First-principles data

Calculations on BaV2O6 (C2/m, #12) with DFT (r2SCAN) yield a formation energy of -2.8 eV/atom. In experiments on BaV2O6 (C222), the formation enthalpy is -2282 kJ/mol (298 K). Calculations on RbNaPbSe2 (C2/m, #12) with r2SCAN+rVV10 yield a formation energy of -1.0 eV/atom. With DFT (r2SCAN), we obtain for Ni3TiTe4 (P-43m) a formation energy of -0.3 eV/atom. With DFT (r2SCAN), we obtain for Pd14PtIn (Amm2) a formation energy of -0.1 eV/atom. Calculations on La2MgRh4As3 (P-4m2, #115) with DFT (r2SCAN) yield a formation energy of -1.0 eV/atom. With DFT (r2SCAN), we obtain for RhPdCu (Pmmn, #59) a formation energy of 0.0 eV/atom. Calculations on ZrTaNi (Fmmm, #69) with DFT (r2SCAN) yield a formation energy of -0.3 eV/atom. Calculations on LaAu2Ga3 (P6/mmm, #191) with DFT (r2SCAN) yield a formation energy of -0.6 eV/atom. With DFT (r2SCAN), we obtain for Sc4IrPd2Ag (R-3m, #166) a formation energy of -0.8 eV/atom. Calculations on Cs4LiCa3Br12 (Im-3m) with r2SCAN+rVV10 yield a formation energy of -2.0 eV/atom. With DFT (r2SCAN), we obtain for Fe2IrB (Cmcm) a formation energy of -0.2 eV/atom. Calculations on TlLaBr (P-3m1) with r2SCAN+rVV10 yield a formation energy of -1.3 eV/atom.